DFT results

Sr2Ca4TeSe4S (space group No. 5); rev-vdW-DF2 (remark: doubtful: it includes the strain energy of another functional's geometry); energy relative to the composition-weighted average of Sr2Ca4TeSe5 and Sr2Ca4TeS5 in their C2 forms 2.073 meV atom⁻¹